Calculations on the F-43m GaAs host with germanium incorporated at 1.56% of the gallium lattice positions (3.4×10²⁰ cm⁻³) (periodic array of neutral dopants, at the undoped r2SCAN lattice, no spin-orbit coupling) with LAK on r2SCAN geometries (remark: the same calculation in HSE06 missed its lab check; the sampled k-points may miss some valleys) yield an absorption-edge upshift ΔE (undoped host + jellium, same electron concentration n) of 0.520 eV, an optical effective mass of the undoped host with the same number of electrons added in a jellium background of 0.190 mₑ and a Drude plasma frequency of the pristine host with the same electron concentration and a uniform compensating background of 1.58 eV.
Calculations on heavily titanium-doped In2O3 (Ia-3) with 6.25% indium-site substitution (1.9×10²¹ cm⁻³) (periodic array of neutral dopants, site beside 6 O, at the undoped r2SCAN lattice, site symmetry 2, no spin-orbit coupling) with TASK on r2SCAN geometries (remark: the same calculation in HSE06 missed its lab check; another form is close in energy, and other methods may prefer it; dopant states pin the Fermi level, so the carrier count is an estimate) yield a band-filling shift of the absorption edge for as many electrons in the rigid bands of the dopant-free host of 1.448 eV, an optical effective mass of the undoped host in the rigid-band approximation at the same electron concentration of 0.441 mₑ and an unscreened plasma frequency ħω_p (rigid-band model of the undoped host, same electron density) of 2.19 eV.
With LAK on r2SCAN geometries, we obtain for ZnO (P63mc) with Br on 6.25% of the O sites (2.6×10²¹ cm⁻³) (periodic array of neutral dopants, at the undoped r2SCAN lattice, no spin-orbit coupling) (remark: the same calculation in HSE06 missed its lab check) a band-filling shift of the absorption edge for as many electrons in the rigid bands of the dopant-free host of 1.965 eV, an optical effective mass of the undoped host in the rigid-band approximation at the same electron concentration of 0.579 mₑ and an unscreened plasma frequency ħω_p (rigid-band model of the undoped host, same electron density) of 2.51 eV.
Calculations on ZnO (hexagonal, P63mc) with 6.25% Mo occupancy on the Zn site (2.6×10²¹ cm⁻³) (periodic array of neutral dopants, at the undoped r2SCAN lattice, no spin-orbit coupling) with r²SCAN (remark: the same calculation in HSE06 missed its lab check) yield a band-filling shift of the absorption edge for as many electrons in the rigid bands of the dopant-free host of 1.998 eV, an optical effective mass of the undoped host in the rigid-band approximation at the same electron concentration of 0.584 mₑ and an unscreened plasma frequency ħω_p (rigid-band model of the undoped host, same electron density) of 2.50 eV.
With r²SCAN, we obtain for bulk Ge (Fd-3m) containing Al_Ge defects at a site fraction of 0.463% (2.0×10²⁰ cm⁻³) (periodic array of neutral dopants, at the undoped r2SCAN lattice, no spin-orbit coupling, conduction band edge taken at L) (remark: the same calculation in HSE06 missed its lab check) an upward shift of the absorption onset energy of 0.340 eV, an optical effective mass of the valence-band holes of 0.261 mₑ and an unscreened free-carrier plasma energy of 1.03 eV.
Calculations on InP (F-43m) with Mg on 6.25% of the In sites (1.2×10²¹ cm⁻³) (periodic array of neutral dopants, at the undoped r2SCAN+rVV10 lattice, no spin-orbit coupling) with r²SCAN (remark: the same calculation in HSE06 missed its lab check) yield a Burstein–Moss shift of the undoped host at the same hole concentration in the rigid-band approximation of 0.519 eV, an optical effective mass m*_opt (undoped host, rigid bands, same hole concentration) of 0.540 mₑ and an unscreened plasma frequency ħω_p (rigid-band model of the undoped host, same hole density) of 1.77 eV.
Calculations on the F-43m GaAs host with selenium incorporated at 3.7% of the arsenic lattice positions (8.1×10²⁰ cm⁻³) (periodic array of neutral dopants, at the undoped r2SCAN lattice, no spin-orbit coupling) with TASK on r2SCAN geometries (remark: the same calculation in HSE06 missed its lab check; the sampled k-points may miss some valleys) yield an absorption-edge upshift ΔE (undoped host + jellium, same electron concentration n) of 0.741 eV, an optical effective mass of the undoped host with the same number of electrons added in a jellium background of 0.213 mₑ and a Drude plasma frequency of the pristine host with the same electron concentration and a uniform compensating background of 2.29 eV.
With LAK on r2SCAN geometries, we obtain for GaAs (F-43m) with Sn on 3.7% of the Ga sites (8.1×10²⁰ cm⁻³) (periodic array of neutral dopants, at the undoped r2SCAN lattice, no spin-orbit coupling) (remark: the same calculation in HSE06 missed its lab check) a band-filling shift of the absorption edge for as many electrons in the rigid bands of the dopant-free host of 0.661 eV, an optical effective mass of the undoped host in the rigid-band approximation at the same electron concentration of 0.217 mₑ and an unscreened plasma frequency ħω_p (rigid-band model of the undoped host, same electron density) of 2.27 eV.
With r²SCAN, we obtain for the F-43m GaAs host with magnesium incorporated at 3.12% of the gallium lattice positions (6.9×10²⁰ cm⁻³) (periodic array of neutral dopants, at the undoped r2SCAN lattice, no spin-orbit coupling) (remark: the same calculation in HSE06 missed its lab check) a Burstein–Moss shift of the undoped host at the same hole concentration in the rigid-band approximation of 0.417 eV, an optical effective mass m*_opt (undoped host, rigid bands, same hole concentration) of 0.409 mₑ and an unscreened plasma frequency ħω_p (rigid-band model of the undoped host, same hole density) of 1.52 eV.
With TASK on r2SCAN geometries, we obtain for ZnO (hexagonal, P63mc) with 6.25% Ga occupancy on the Zn site (2.6×10²¹ cm⁻³) (periodic array of neutral dopants, at the undoped r2SCAN lattice, no spin-orbit coupling) (remark: the same calculation in HSE06 missed its lab check) a band-filling shift of the absorption edge for as many electrons in the rigid bands of the dopant-free host of 1.948 eV, an optical effective mass of the undoped host in the rigid-band approximation at the same electron concentration of 0.559 mₑ and an unscreened plasma frequency ħω_p (rigid-band model of the undoped host, same electron density) of 2.55 eV.
Calculations on ZnO (P63mc) with Ge on 2.78% of the Zn sites (1.2×10²¹ cm⁻³) (periodic array of neutral dopants, at the undoped r2SCAN lattice, no spin-orbit coupling) with LAK on r2SCAN geometries (remark: the same calculation in HSE06 missed its lab check) yield a band-filling shift of the absorption edge for as many electrons in the rigid bands of the dopant-free host of 1.856 eV, an optical effective mass of the undoped host in the rigid-band approximation at the same electron concentration of 0.561 mₑ and an unscreened plasma frequency ħω_p (rigid-band model of the undoped host, same electron density) of 2.40 eV.
With TASK on r2SCAN geometries, we obtain for bulk Ge (Fd-3m) containing Sb_Ge defects at a site fraction of 1.85% (8.1×10²⁰ cm⁻³) (periodic array of neutral dopants, at the undoped r2SCAN lattice, no spin-orbit coupling, conduction band edge taken at L) (remark: the same calculation in HSE06 missed its lab check) a band-filling shift of the absorption edge for as many electrons in the rigid bands of the dopant-free host of 0.584 eV, an optical effective mass of the undoped host in the rigid-band approximation at the same electron concentration of 0.171 mₑ and an unscreened plasma frequency ħω_p (rigid-band model of the undoped host, same electron density) of 2.56 eV.
With TASK on r2SCAN geometries, we obtain for heavily hydrogen-doped In2O3 (Ia-3) with 4.17% oxygen-site substitution (1.9×10²¹ cm⁻³) (periodic array of neutral dopants, at the undoped r2SCAN lattice, no spin-orbit coupling) (remark: the same calculation in HSE06 missed its lab check) a band-filling shift of the absorption edge for as many electrons in the rigid bands of the dopant-free host of 1.623 eV, an optical effective mass of the undoped host in the rigid-band approximation at the same electron concentration of 0.461 mₑ and an unscreened plasma frequency ħω_p (rigid-band model of the undoped host, same electron density) of 2.39 eV.
With r²SCAN, we obtain for Ge (Fd-3m) with Te on 1.85% of the Ge sites (8.1×10²⁰ cm⁻³) (periodic array of neutral dopants, at the undoped r2SCAN lattice, no spin-orbit coupling, conduction band edge taken at L) (remark: the same calculation in HSE06 missed its lab check) a band-filling shift of the absorption edge for as many electrons in the rigid bands of the dopant-free host of 0.656 eV, an optical effective mass of the undoped host in the rigid-band approximation at the same electron concentration of 0.214 mₑ and an unscreened plasma frequency ħω_p (rigid-band model of the undoped host, same electron density) of 3.23 eV.
With TASK on r2SCAN geometries, we obtain for Ge (Fd-3m) with Al on 3.12% of the Ge sites (1.4×10²¹ cm⁻³) (periodic array of neutral dopants, at the undoped r2SCAN lattice, no spin-orbit coupling, conduction band edge taken at L) (remark: the same calculation in HSE06 missed its lab check) a Burstein–Moss shift of the undoped host at the same hole concentration in the rigid-band approximation of 0.974 eV, an optical effective mass m*_opt (undoped host, rigid bands, same hole concentration) of 0.297 mₑ and an unscreened plasma frequency ħω_p (rigid-band model of the undoped host, same hole density) of 2.52 eV.
Calculations on the F-43m InP host with silicon incorporated at 3.7% of the phosphorus lattice positions (7.3×10²⁰ cm⁻³) (periodic array of neutral dopants, at the undoped r2SCAN+rVV10 lattice, no spin-orbit coupling) with LAK on r2SCAN geometries (remark: the same calculation in HSE06 missed its lab check) yield an upward shift of the absorption onset energy of 0.210 eV, an optical effective mass of the valence-band holes of 0.570 mₑ and an unscreened free-carrier plasma energy of 1.33 eV.
Calculations on the F-43m InAs host with beryllium incorporated at 3.7% of the indium lattice positions (6.6×10²⁰ cm⁻³) (periodic array of neutral dopants, at the undoped r2SCAN+rVV10 lattice, no spin-orbit coupling) with LAK on r2SCAN geometries (remark: the same calculation in HSE06 missed its lab check) yield an upward shift of the absorption onset energy of 0.396 eV, an optical effective mass of the valence-band holes of 0.507 mₑ and an unscreened free-carrier plasma energy of 1.34 eV.
With TASK on r2SCAN geometries, we obtain for heavily cadmium-doped GaAs (F-43m, 1.4×10²¹ dopant atoms/cm³ on 6.25% of the gallium sites) (periodic array of neutral dopants, at the undoped r2SCAN lattice, no spin-orbit coupling) (remark: the same calculation in HSE06 missed its lab check) a Burstein–Moss shift of the undoped host at the same hole concentration in the rigid-band approximation of 0.637 eV, an optical effective mass m*_opt (undoped host, rigid bands, same hole concentration) of 0.425 mₑ and an unscreened plasma frequency ħω_p (rigid-band model of the undoped host, same hole density) of 2.11 eV.
Calculations on the F-43m InP host with sulfur incorporated at 1.56% of the phosphorus lattice positions (3.1×10²⁰ cm⁻³) (periodic array of neutral dopants, at the undoped r2SCAN+rVV10 lattice, no spin-orbit coupling) with LAK on r2SCAN geometries (remark: the same calculation in HSE06 missed its lab check; the sampled k-points may miss some valleys) yield an absorption-edge upshift ΔE (undoped host + jellium, same electron concentration n) of 0.806 eV, an optical effective mass of the undoped host with the same number of electrons added in a jellium background of 0.280 mₑ and a Drude plasma frequency of the pristine host with the same electron concentration and a uniform compensating background of 1.23 eV.
With r²SCAN, we obtain for heavily S-doped GaN (P6₃mc) at a doping level of 9.2×10²⁰ cm⁻³ (2.08% of N replaced) (periodic array of neutral dopants, at the undoped r2SCAN lattice, no spin-orbit coupling) (remark: the same calculation in HSE06 missed its lab check) a band-filling shift of the absorption edge for as many electrons in the rigid bands of the dopant-free host of 1.330 eV, an optical effective mass of the undoped host in the rigid-band approximation at the same electron concentration of 0.420 mₑ and an unscreened plasma frequency ħω_p (rigid-band model of the undoped host, same electron density) of 1.73 eV.
Calculations on the F-43m GaAs host with germanium incorporated at 3.12% of the gallium lattice positions (6.9×10²⁰ cm⁻³) (periodic array of neutral dopants, at the undoped r2SCAN lattice, no spin-orbit coupling) with HSE06 on r2SCAN geometries (remark: this method missed its lab check; the sampled k-points may miss some valleys) yield an absorption-edge upshift ΔE (undoped host + jellium, same electron concentration n) of 0.771 eV, an optical effective mass of the undoped host with the same number of electrons added in a jellium background of 0.194 mₑ and a Drude plasma frequency of the pristine host with the same electron concentration and a uniform compensating background of 2.21 eV.
With HSE06 on r2SCAN geometries, we obtain for GaAs (F-43m) with Si on 3.7% of the As sites (8.1×10²⁰ cm⁻³) (periodic array of neutral dopants, at the undoped r2SCAN lattice, no spin-orbit coupling) (remark: this method missed its lab check) a Burstein–Moss shift of the undoped host at the same hole concentration in the rigid-band approximation of 0.480 eV, an optical effective mass m*_opt (undoped host, rigid bands, same hole concentration) of 0.408 mₑ and an unscreened plasma frequency ħω_p (rigid-band model of the undoped host, same hole density) of 1.66 eV.
Calculations on monoclinic β-Ga2O3 (C2/m) with 2.5% of the Ga atoms replaced by Sn (9.5×10²⁰ cm⁻³) (periodic array of neutral dopants, site beside 6 O, at the undoped r2SCAN lattice, no spin-orbit coupling) with LAK on r2SCAN geometries (remark: the same calculation in HSE06 missed its lab check) yield a band-filling shift of the absorption edge for as many electrons in the rigid bands of the dopant-free host of 1.027 eV, an optical effective mass of the undoped host in the rigid-band approximation at the same electron concentration of 0.427 mₑ and an unscreened plasma frequency ħω_p (rigid-band model of the undoped host, same electron density) of 1.75 eV.
With HSE06 on r2SCAN geometries, we obtain for InGaZnO4 (R3m) with Ge on 25% of the Ga sites (3.1×10²¹ cm⁻³) (crystal with Ga and Zn in separate layers, periodic array of neutral dopants, at the undoped r2SCAN lattice, no spin-orbit coupling) (remark: this method missed its lab check) a band-filling shift of the absorption edge for as many electrons in the rigid bands of the dopant-free host of 2.012 eV, an optical effective mass of the undoped host in the rigid-band approximation at the same electron concentration of 0.637 mₑ and an unscreened plasma frequency ħω_p (rigid-band model of the undoped host, same electron density) of 2.58 eV.
With HSE06 on r2SCAN geometries, we obtain for heavily cadmium-doped InAs (F-43m, 1.1×10²¹ dopant atoms/cm³ on 6.25% of the indium sites) (periodic array of neutral dopants, at the undoped r2SCAN+rVV10 lattice, no spin-orbit coupling) (remark: this method missed its lab check) a Burstein–Moss shift of the undoped host at the same hole concentration in the rigid-band approximation of 0.592 eV, an optical effective mass m*_opt (undoped host, rigid bands, same hole concentration) of 0.477 mₑ and an unscreened plasma frequency ħω_p (rigid-band model of the undoped host, same hole density) of 1.79 eV.
With LAK on r2SCAN geometries, we obtain for heavily Cd-doped GaN (P6₃mc) at a doping level of 9.2×10²⁰ cm⁻³ (2.08% of Ga replaced) (periodic array of neutral dopants, at the undoped r2SCAN lattice, no spin-orbit coupling) (remark: the same calculation in HSE06 missed its lab check) a Burstein–Moss shift of the undoped host at the same hole concentration in the rigid-band approximation of 0.227 eV, an optical effective mass m*_opt (undoped host, rigid bands, same hole concentration) of 1.47 mₑ and an unscreened plasma frequency ħω_p (rigid-band model of the undoped host, same hole density) of 0.927 eV.
With LAK on r2SCAN geometries, we obtain for bulk Ge (Fd-3m) containing B_Ge defects at a site fraction of 1.85% (8.1×10²⁰ cm⁻³) (periodic array of neutral dopants, at the undoped r2SCAN lattice, no spin-orbit coupling, conduction band edge taken at L) (remark: the same calculation in HSE06 missed its lab check) a Burstein–Moss shift of the undoped host at the same hole concentration in the rigid-band approximation of 0.660 eV, an optical effective mass m*_opt (undoped host, rigid bands, same hole concentration) of 0.303 mₑ and an unscreened plasma frequency ħω_p (rigid-band model of the undoped host, same hole density) of 1.92 eV.
With TASK on r2SCAN geometries, we obtain for the F-43m InAs host with tin incorporated at 3.7% of the indium lattice positions (6.6×10²⁰ cm⁻³) (periodic array of neutral dopants, at the undoped r2SCAN+rVV10 lattice, no spin-orbit coupling) (remark: the same calculation in HSE06 missed its lab check) a band-filling shift of the absorption edge for as many electrons in the rigid bands of the dopant-free host of 1.403 eV, an optical effective mass of the undoped host in the rigid-band approximation at the same electron concentration of 0.264 mₑ and an unscreened plasma frequency ħω_p (rigid-band model of the undoped host, same electron density) of 1.85 eV.
With r²SCAN, we obtain for In2O3 (Ia-3) with H on 2.08% of the O sites (9.5×10²⁰ cm⁻³) (periodic array of neutral dopants, at the undoped r2SCAN lattice, no spin-orbit coupling) (remark: the same calculation in HSE06 missed its lab check) a band-filling shift of the absorption edge for as many electrons in the rigid bands of the dopant-free host of 1.221 eV, an optical effective mass of the undoped host in the rigid-band approximation at the same electron concentration of 0.389 mₑ and an unscreened plasma frequency ħω_p (rigid-band model of the undoped host, same electron density) of 1.84 eV.
With LAK on r2SCAN geometries, we obtain for heavily germanium-doped InP (F-43m, 1.2×10²¹ dopant atoms/cm³ on 6.25% of the phosphorus sites) (periodic array of neutral dopants, at the undoped r2SCAN+rVV10 lattice, no spin-orbit coupling) (remark: the same calculation in HSE06 missed its lab check) a Burstein–Moss shift of the undoped host at the same hole concentration in the rigid-band approximation of 0.461 eV, an optical effective mass m*_opt (undoped host, rigid bands, same hole concentration) of 0.575 mₑ and an unscreened plasma frequency ħω_p (rigid-band model of the undoped host, same hole density) of 1.71 eV.
With r²SCAN, we obtain for Ge (Fd-3m) with Tl on 3.12% of the Ge sites (1.4×10²¹ cm⁻³) (periodic array of neutral dopants, at the undoped r2SCAN lattice, no spin-orbit coupling, conduction band edge taken at L) (remark: the same calculation in HSE06 missed its lab check) an increase in the optical gap ΔE_g,opt (undoped host, equal hole density in jellium) of 0.935 eV, a Drude effective mass of the pure host with as many valence-band holes on a homogeneous negative background of 0.318 mₑ and an unscreened plasma frequency ħω_p (undoped host, same hole density, compensating jellium) of 2.43 eV.
With TASK on r2SCAN geometries, we obtain for the F-43m InP host with cadmium incorporated at 3.12% of the indium lattice positions (6.1×10²⁰ cm⁻³) (periodic array of neutral dopants, at the undoped r2SCAN+rVV10 lattice, no spin-orbit coupling) (remark: the same calculation in HSE06 missed its lab check) an upward shift of the absorption onset energy of 0.295 eV, an optical effective mass of the valence-band holes of 0.505 mₑ and an unscreened free-carrier plasma energy of 1.29 eV.